Computed values

* ZnSnO₃ glass, reaction Zn-O + NH3 → Zn-NH2 + H-O of one molecule with one Zn-O bond, at one 2.1 Å bond picked as typical, with the attacked Zn bonded to 6 O, and the leaving O to 3 Zn and 1 Sn at angles of 89°, 107° and 148° to the bond, in the product: r²SCAN+rVV10 (remark: a learned potential made the glass; other bonds change too) QTAIM charge of the attacked Zn center 1.30 e, leaving O Bader charge -1.31 e, Bader charge of the molecule-derived N -1.33 e, Bader charge of the transferred hydrogen 0.66 e